Calculated properties

| formula | theory | remark | harmonic free energy of adsorption at 10 Pa (200 °C) [eV] | harmonic free energy of adsorption at 10 Pa (300 °C) [eV] | harmonic free energy of adsorption at 10 Pa (400 °C) [eV] |
|---|---|---|---|---|---|
| adsorbed SiCl4 on the Si-terminated (011) facet of IrSi (axes chosen so that b < a < c) | optB88-vdW//rev-vdW-DF2 | the same calculation in rev-vdW-DF2 missed its lab check on binding energies | 0.63 | 0.86 | 1.08 |